Simulation summary

Crystal  Case  Theory  Remark  Lower limit of log_10[R_uptake(Ru(0001))/R_uptake(SiOCH)] at 250 °C  Lower limit of log_10[R_uptake(Ru(0001))/R_uptake(SiOCH)] at 350 °C  log10(uptake rate on Ru(0001) / uptake rate on SiOCH) at 250 °C, upper limit  log10(uptake rate on Ru(0001) / uptake rate on SiOCH) at 350 °C, upper limit
clean Ru(0001) vs. SiOCH modelled as methylated a-SiO2 with 2.8 Si-CH3/nm² and 1.4 OH/nm²  initial uptake of tricarbonyl(trimethylenemethane)ruthenium after the inhibitor acetic acid (100 Pa; a layer with a one-molecule gap in each cell wherever it stays, which leaves SiOCH with none), precursor at 10 Pa  transition-state theory on r2SCAN+rVV10 (no better than guessing on published processes)  this method missed its lab check on sticking probabilities; first steps on ideal surfaces, not a film's selectivity; one patch of a glass that a learned potential made; the limits are for a further step that takes 1 s or no time; the slab may have a lower form; this approach missed its lab check on selectivity; uptake on Ru(0001) is rough; uptake on SiOCH may be too low  -9.7  -8.3  -8.3  -5.0